YH2F (P4/mmm); PBEsol (remark: without LO-TO splitting); highest optical phonon frequency at Γ 1394 cm-1
Sc2BiTiO6 (R32, #155), constrained to the TiYSc2O6 lattice; PBE; maximum local spin moment 0.409 Bohr magnetons
SnZnLa (Ima2, #46), [010] axis strained uniaxially by +1.6%; PET-MAD-S 1.6 (machine-learned potential) (remark: doubtful: it relaxed to a cell whose proportions differ from the given one's by over 8%); E(ε) − E(0) 1.692 meV atom⁻¹; longitudinal stress in uniaxial tension (+) or compression (−) 1.312 GPa
NbRuBa2O6 (P4/mmm, #123), +0.8% (110) biaxial strain; MACE-MPA-0 (machine-learned potential); E(ε) − E(0) 1.316 meV atom⁻¹; mean biaxial stress (tension positive) 1.891 GPa
CoMoSi (P-62m, #189), [11-20] axis strained uniaxially by +1.5%; PBE; mean density of states in a window of roughly ±0.2 eV centred on EF 1.099 states/eV per atom; E(ε) − E(0) 2.312 meV atom⁻¹; longitudinal stress in uniaxial tension (+) or compression (−) 3.902 GPa
Sc2AgCuCl8 (P-4); PBE; ΔHf -1.51 eV per atom
NiRu (R-3m, #166), -0.8% (0001) biaxial strain; LDA; mean density of states in a window of roughly ±0.2 eV centred on EF 1.235 states/eV per atom; ⟨vF⟩ 3.881 10⁵ m/s; E(ε) − E(0) 3.422 meV atom⁻¹
FeLa2O4 (Fmmm, #69); MACE-MPA-0 (machine-learned potential) (remark: not the ground state; doubtful); Debye temperature from elastic wave velocities 350.4 K
Zn4SSeTe2 (P-42m, #111); PET-OMat-S (machine-learned potential); lowest optical-branch frequency at the BZ center (negative for an imaginary mode) 57.91 cm-1
lanthanum yttriate (P3m1, #156), +2% (0001) biaxial strain; PET-MAD-S 1.6 (machine-learned potential) (remark: without LO-TO splitting); highest optical phonon frequency at Γ 484 cm-1
InGaZnO4 (R3m), +1% biaxial strain in the (0001) plane; PET-OMAD-S (machine-learned potential); volume 11.8 A^3/atom
Ti2CO2 (I-4m2, #119), +3% strain along the [100] axis, no transverse cell relaxation; HSE06; theoretical Eg 1.86 eV
AlFe2O4 (R3m, #160); PBE+U; magnetic moment per atom 0.07 μ_B/atom
SnGeSe2 (Pmc21, #26); rev-vdW-DF2; distance from tin to the furthest atom in its first coordination sphere 2.841 angstrom
TiNbCoAl5 (P4/mmm); PBE; mass density 4.564 g/cc; mean nearest-neighbour distance 2.681 angstrom; cell parameter a 3.792 angstrom; lattice parameter c 8.468 angstrom; average Nb-site bond length (12 nearest neighbors) 2.839 angstrom
β-disodium disulfide, -3% (11-20) biaxial strain; PBEsol (remark: doubtful); total (electronic + ionic) dielectric constant 7.6
cubic perovskite caesium magnesium fluoride; PBEsol; mass density 4.866 g/cc; mean nearest-neighbour distance 2.264 angstrom; cell parameter a 4.181 angstrom; average Mg-site bond length (6 nearest neighbors) 2.091 angstrom
Zn5SSe4 (R3m, #160), +1% (0001) biaxial strain; PBEsol; cell parameter a 3.981 angstrom; lattice parameter c 47.98 angstrom; mass density 5.104 g/cc; mean nearest-neighbour distance 2.410 angstrom; shortest S nearest-neighbour distance 2.322 angstrom; distance from sulfur to the furthest atom in its first coordination sphere 2.392 angstrom
WTiNb2O8 (Cm, #8), [001] axis strained uniaxially by -1.5%; SevenNet-0 (machine-learned potential); volume 13.9 A^3/atom
VRuCN (P63mc, #186); r2SCAN; mass density 7.726 g/cc; mean nearest-neighbour distance 1.993 angstrom; cell parameter a 2.829 angstrom; lattice parameter c 11.04 angstrom; average V-site bond length (6 nearest neighbors) 2.069 angstrom
Ca4PdO6 (R-3c), -1.2% biaxial strain in the (0001) plane; PET-MAD-S 1.6 (machine-learned potential); E(ε) − E(0) 2.478 meV atom⁻¹; mean biaxial stress (tension positive) -2.677 GPa
cubic Rb2SiF6 (Fm-3m), +0.5% uniaxial strain along [001]; PBEsol (remark: doubtful); hole effective mass (harmonic mean over directions) 8.070 mₑ
disodium metasilicate (Cmc21, #36), -1% (010) biaxial strain; PET-OMAD-S (machine-learned potential); E(ε) − E(0) 0.842 meV atom⁻¹; mean biaxial stress (tension positive) -1.059 GPa
AlZn2CuSe4 (I-42m, #121); PBEsol; theoretical minimum direct energy gap 0.720 eV